bare molybdenum(110), reaction MoOCl4 → MoOCl3* + Cl* at a full inhibitor layer of trimethoxy(propyl)silane (bound by Si(nPr)(OMe)3 → SiC5H13O2* + CH2O* + ½ H2; 2.0 per nm²), less one molecule per cell,, in-plane cell area 1.54 nm², pressure of the gas 10 Pa | transition-state theory on optB88-vdW//r2SCAN+rVV10 (remark: not checked against measurements; an upper limit; its electronic state is in doubt; with estimated vibrations) | log10 of the net rate per site in s⁻¹ at 250 °C, for this reaction in the absence of competing ones 4.2 | log10 of the net rate per site in s⁻¹ at 400 °C, for this reaction in the absence of competing ones 4.1 | log10 of the net rate per site in s⁻¹ at 550 °C, for this reaction in the absence of competing ones 4.1
bare Cu(111), reaction Ru(EtCp)2 → Ru(EtCp)* + EtCp* (Ru(EtCp)2 = bis(ethylcyclopentadienyl)ruthenium), 0.88 nm² cell, gas at 10 Pa | transition-state theory on r2SCAN+rVV10 (remark: this method missed its lab check on sticking probabilities; crowded by its periodic images; from a constrained structure, not a true saddle; the product can fall back, so it assumes a further step that takes 1 s; with estimated vibrations) | log10 of the net rate per site in s⁻¹ at 150 °C, for this reaction in the absence of competing ones -3.7 | log10 of the net rate per site in s⁻¹ at 250 °C, for this reaction in the absence of competing ones -5.2 | log10 of the net rate per site in s⁻¹ at 350 °C, for this reaction in the absence of competing ones -6.4 | log10 of the net rate per site in s⁻¹ at 450 °C, for this reaction in the absence of competing ones -7.2
methylated amorphous SiO2 (a model of SiOCH), with 2.8 Si-CH3 and 1.4 OH per nm², reaction RuCpEt(CO)2 → Ru(C5H5)Et(CO)* + CO (RuCpEt(CO)2 = dicarbonyl(cyclopentadienyl)(ethyl)ruthenium) at a full inhibitor layer of (dimethylamino)trimethylsilane (bound by SiMe3(NMe2) + H* → SiC3H9* + C2H7N; 0.7 per nm²), 1.45 nm² cell, gas at 10 Pa | transition-state theory on r2SCAN+rVV10 (remark: not checked against measurements; an unconfirmed saddle; one patch of a glass that a learned potential made; the separated products may be too high; the slab may have a lower form; with estimated vibrations) | log10 of the net rate per site in s⁻¹ at 150 °C, for this reaction in the absence of competing ones -23.0 | log10 of the net rate per site in s⁻¹ at 250 °C, for this reaction in the absence of competing ones -18.9 | log10 of the net rate per site in s⁻¹ at 350 °C, for this reaction in the absence of competing ones -16.1
amorphous Al2O3 surface with an OH density of 7.2 nm⁻², reaction Mo(CO)6 → Mo(CO)5* + CO at a full inhibitor layer of acetylacetone (enol) (bound by Hacac + OH* → C5H7O2* + H2O; 3.6 per nm²), less one molecule per cell,, in-plane cell area 1.11 nm², pressure of the gas 10 Pa | transition-state theory on HSE06-D3(BJ)//r2SCAN+rVV10 (remark: not checked against measurements; one patch of a glass that a learned potential made; the slab has a lower form; with estimated vibrations) | log10 of the net rate per site in s⁻¹ at 150 °C, for this reaction in the absence of competing ones -15.4 | log10 of the net rate per site in s⁻¹ at 250 °C, for this reaction in the absence of competing ones -12.3 | log10 of the net rate per site in s⁻¹ at 350 °C, for this reaction in the absence of competing ones -10.2
amorphous Si3N4 surface with 4.3 NH2 nm⁻² and 4.3 NH nm⁻², reaction [C2H3O2]* + MoO2Cl2 → Cl* + [C2H3O2]MoO2Cl at a full inhibitor layer of acetic acid (bound by AcOH + NH2* → C2H3O2* + NH3; 4.3 per nm²), less one molecule per cell,, in-plane cell area 1.16 nm², pressure of the gas 10 Pa | transition-state theory on HSE06-D3(BJ)//r2SCAN+rVV10 (remark: not checked against measurements; from a constrained structure, not a true saddle; its edge-sharing tetrahedra may be unusually reactive; one patch of a glass that a learned potential made; the slab has a lower form; with estimated vibrations) | log10 of the net rate per site in s⁻¹ at 250 °C, for this reaction in the absence of competing ones -5.8 | log10 of the net rate per site in s⁻¹ at 400 °C, for this reaction in the absence of competing ones -4.4 | log10 of the net rate per site in s⁻¹ at 550 °C, for this reaction in the absence of competing ones -3.6
bare tungsten(110), reaction HfCp(NMe2)3 → Hf(C5H5)(NMe2)2* + NMe2* (HfCp(NMe2)3 = (cyclopentadienyl)tris(dimethylamido)hafnium) at a full inhibitor layer of acetic acid (bound by AcOH → C2H3O2* + ½ H2; 7.4 per nm²), in-plane cell area 1.48 nm², pressure of the gas 10 Pa | transition-state theory on optB88-vdW//r2SCAN+rVV10 (remark: not checked against measurements; from a constrained structure, not a true saddle; the final products' energy is unknown; the inhibitors move aside, over an unknown barrier; with estimated vibrations) | log10 of the net rate per site in s⁻¹ at 150 °C, for this reaction in the absence of competing ones -92.8 | log10 of the net rate per site in s⁻¹ at 250 °C, for this reaction in the absence of competing ones -76.4 | log10 of the net rate per site in s⁻¹ at 350 °C, for this reaction in the absence of competing ones -65.2
hydroxylated monoclinic ZrO2(-111) with 4.5 bridging OH nm⁻², reaction O-H* + HfCp2Me2 → O-Hf(C5H5)2Me* + CH4 (HfCp2Me2 = bis(cyclopentadienyl)dimethylhafnium), in-plane cell area 1.33 nm², pressure of the gas 10 Pa | transition-state theory on optB88-vdW//r2SCAN+rVV10 (remark: r2SCAN+rVV10 missed its lab check on sticking probabilities; includes a rearrangement of the surface) | log10 of the net rate per site in s⁻¹ at 150 °C, for this reaction in the absence of competing ones 4.1 | log10 of the net rate per site in s⁻¹ at 250 °C, for this reaction in the absence of competing ones 3.9 | log10 of the net rate per site in s⁻¹ at 350 °C, for this reaction in the absence of competing ones 3.2 | log10 of the net rate per site in s⁻¹ at 450 °C, for this reaction in the absence of competing ones 2.5
amorphous HfO2 surface with an OH density of 6.7 nm⁻², reaction O-H* + Ru(EtCp)2 → O-Ru(EtCp)* + EtCpH (Ru(EtCp)2 = bis(ethylcyclopentadienyl)ruthenium) at a full inhibitor layer of aniline (bound by aniline + OH* → C6H6N* + H2O; 4.2 per nm²), less one molecule per cell,, in-plane cell area 1.19 nm², pressure of the gas 10 Pa | transition-state theory on r2SCAN+rVV10 (remark: not checked against measurements; no saddle was found; one patch of a glass that a learned potential made; the products lie above the transition state; with estimated vibrations) | log10 of the net rate per site in s⁻¹ at 150 °C, for this reaction in the absence of competing ones -14.9 | log10 of the net rate per site in s⁻¹ at 250 °C, for this reaction in the absence of competing ones -11.4 | log10 of the net rate per site in s⁻¹ at 350 °C, for this reaction in the absence of competing ones -9.1
clean (100) surface of TiN, reaction C6H6 → C6H5* + H* (by C-H scission, with the H going to the surface's N), in-plane cell area 1.16 nm², pressure of the gas 10 Pa | transition-state theory on r2SCAN+rVV10 (remark: this method missed its lab check on sticking probabilities; its electronic state is in doubt; the product can fall back, so it assumes a further step that takes 1 s; with estimated vibrations) | log10 of the net rate per site in s⁻¹ at 150 °C, for this reaction in the absence of competing ones -17.7 | log10 of the net rate per site in s⁻¹ at 250 °C, for this reaction in the absence of competing ones -16.5 | log10 of the net rate per site in s⁻¹ at 350 °C, for this reaction in the absence of competing ones -15.6 | log10 of the net rate per site in s⁻¹ at 450 °C, for this reaction in the absence of competing ones -15.0
bare Ru(0001), reaction [C5H6O2]H* + HfCp(NMe2)3 → [C5H6O2]Hf(C5H5)(NMe2)2* + HNMe2 (HfCp(NMe2)3 = (cyclopentadienyl)tris(dimethylamido)hafnium) at a full inhibitor layer of acetylacetone (enol) (bound by Hacac → C5H7O2* + ½ H2; 2.5 per nm²), 1.57 nm² cell, gas at 10 Pa | transition-state theory on optB88-vdW//r2SCAN+rVV10 (remark: not checked against measurements; with estimated vibrations) | log10 of the net rate per site in s⁻¹ at 150 °C, for this reaction in the absence of competing ones -1.5 | log10 of the net rate per site in s⁻¹ at 250 °C, for this reaction in the absence of competing ones -2.6 | log10 of the net rate per site in s⁻¹ at 350 °C, for this reaction in the absence of competing ones -3.3
amorphous MoO3, OH coverage 4.1 nm⁻² (native MoOx model), reaction Ru(chd)(CO)3 → Ru(chd)(CO)2* + CO (Ru(chd)(CO)3 = tricarbonyl(1,3-cyclohexadiene)ruthenium), in-plane cell area 1.46 nm², pressure of the gas 10 Pa | transition-state theory on r2SCAN+rVV10 (remark: this method missed its lab check on sticking probabilities; an electron probably moves on adsorption; from a constrained structure, not a true saddle; one patch of a glass that a learned potential made; with estimated vibrations) | log10 of the net rate per site in s⁻¹ at 150 °C, for this reaction in the absence of competing ones -2.9 | log10 of the net rate per site in s⁻¹ at 250 °C, for this reaction in the absence of competing ones -2.7 | log10 of the net rate per site in s⁻¹ at 350 °C, for this reaction in the absence of competing ones -2.5 | log10 of the net rate per site in s⁻¹ at 450 °C, for this reaction in the absence of competing ones -2.4
a-Si2N2O with mixed termination (1.7 NH2 + 3.4 OH + 3.4 NH per nm²), reaction N-H* + Si3H8 → N-SiH(SiH3)2* + H2, in-plane cell area 1.18 nm², pressure of the gas 10 Pa | transition-state theory on rev-vdW-DF2//r2SCAN+rVV10 (remark: this method missed its lab check on sticking probabilities; its edge-sharing tetrahedra may be unusually reactive; one patch of a glass that a learned potential made; the slab has a lower form; with estimated vibrations) | log10 of the net rate per site in s⁻¹ at 150 °C, for this reaction in the absence of competing ones -14.6 | log10 of the net rate per site in s⁻¹ at 250 °C, for this reaction in the absence of competing ones -12.1 | log10 of the net rate per site in s⁻¹ at 350 °C, for this reaction in the absence of competing ones -10.4 | log10 of the net rate per site in s⁻¹ at 450 °C, for this reaction in the absence of competing ones -9.1